Simulation summary

LAK + Boltzmann transport with a constant relaxation time run on tungsten cobalt phosphide (WCoP) (space group Pnma, No. 62), crystal structure from r2SCAN, cell edges b, a, c in order of increasing length (remark: the same calculation in r2SCAN missed its lab check on Hall coefficients for a constant mean free path; the mean Hall coefficient's sign depends on the scattering that is assumed; so anisotropic that a polycrystal's value can lie far from the mean) finished: ordinary weak-field Hall coefficient at 295 K (negative if electron-like) (field along a) = 4.83 ×10⁻¹⁰ m³/C, ordinary weak-field Hall coefficient at 295 K (negative if electron-like) (field along b) = -2.95 ×10⁻¹⁰ m³/C, ordinary weak-field Hall coefficient at 295 K (negative if electron-like) (field along c) = 3.19 ×10⁻¹⁰ m³/C, ordinary weak-field Hall coefficient at 295 K (negative if electron-like) (averaged over directions) = 1.69 ×10⁻¹⁰ m³/C
HSE06 + Boltzmann transport with a constant relaxation time run on NaPd3O4 (space group Pm-3n), r2SCAN structure (remark: the same calculation in r2SCAN missed its lab check on Hall coefficients for a constant mean free path) finished: ordinary weak-field Hall coefficient at 295 K (negative if electron-like) = 2.77 ×10⁻¹⁰ m³/C
LAK + Boltzmann transport with a constant relaxation time run on antiperovskite Sc3PbB, after r2SCAN structural relaxation (remark: the same calculation in r2SCAN missed its lab check on Hall coefficients for a constant mean free path; the mean Hall coefficient's sign depends on the scattering that is assumed) finished: ordinary weak-field Hall coefficient at 295 K (negative if electron-like) = -33.3 ×10⁻¹⁰ m³/C
LAK + Boltzmann transport with a constant relaxation time run on Ir-Cu-Al compound IrCuAl2 (space group Cmme, No. 67), r²SCAN geometry, a < c < b setting (remark: the same calculation in r2SCAN missed its lab check on Hall coefficients for a constant mean free path; a component's sign depends on the scattering that is assumed; so anisotropic that a polycrystal's value can lie far from the mean) finished: ordinary weak-field Hall coefficient at 295 K (negative if electron-like) (field along a) = 77.7 ×10⁻¹⁰ m³/C, ordinary weak-field Hall coefficient at 295 K (negative if electron-like) (field along b) = 33.1 ×10⁻¹⁰ m³/C, ordinary weak-field Hall coefficient at 295 K (negative if electron-like) (field along c) = 31.1 ×10⁻¹⁰ m³/C, ordinary weak-field Hall coefficient at 295 K (negative if electron-like) (averaged over directions) = 47.3 ×10⁻¹⁰ m³/C
PBEsol + Boltzmann transport with a constant mean free path run on A15 Zr3Au (space group Pm-3n), r2SCAN structure (remark: the same calculation in r2SCAN missed its lab check; the mean Hall coefficient's sign depends on the scattering that is assumed) finished: ordinary weak-field Hall coefficient at 295 K (negative if electron-like) = 0.767 ×10⁻¹⁰ m³/C
LAK + Boltzmann transport with a constant relaxation time run on lanthanum aluminum germanide (LaAl2Ge2) (space group P-3m1, No. 164), after r2SCAN structural relaxation (remark: the same calculation in r2SCAN missed its lab check on Hall coefficients for a constant mean free path; so anisotropic that a polycrystal's value can lie far from the mean) finished: ordinary weak-field Hall coefficient at 295 K (negative if electron-like) (field along a) = -0.542 ×10⁻¹⁰ m³/C, ordinary weak-field Hall coefficient at 295 K (negative if electron-like) (field along c) = -1.75 ×10⁻¹⁰ m³/C, ordinary weak-field Hall coefficient at 295 K (negative if electron-like) (averaged over directions) = -0.945 ×10⁻¹⁰ m³/C
LAK + Boltzmann transport with a constant mean free path run on yttrium aluminum silicide (YAl2Si2) (space group P-3m1, No. 164), after r2SCAN structural relaxation (remark: the same calculation in r2SCAN missed its lab check; so anisotropic that a polycrystal's value can lie far from the mean) finished: ordinary weak-field Hall coefficient at 295 K (negative if electron-like) (field along a) = -7.40 ×10⁻¹⁰ m³/C, ordinary weak-field Hall coefficient at 295 K (negative if electron-like) (field along c) = -2.77 ×10⁻¹⁰ m³/C, ordinary weak-field Hall coefficient at 295 K (negative if electron-like) (averaged over directions) = -5.86 ×10⁻¹⁰ m³/C
HSE06 + Boltzmann transport with a constant mean free path run on yttrium iridium germanide (Y2Ir3Ge5) (space group Ibam, No. 72), crystal structure from r2SCAN, cell edges c, a, b in order of increasing length (remark: the same calculation in r2SCAN missed its lab check) finished: ordinary weak-field Hall coefficient at 295 K (negative if electron-like) (field along a) = 1.48 ×10⁻¹⁰ m³/C, ordinary weak-field Hall coefficient at 295 K (negative if electron-like) (field along b) = -0.349 ×10⁻¹⁰ m³/C, ordinary weak-field Hall coefficient at 295 K (negative if electron-like) (field along c) = 9.58 ×10⁻¹⁰ m³/C, ordinary weak-field Hall coefficient at 295 K (negative if electron-like) (averaged over directions) = 3.57 ×10⁻¹⁰ m³/C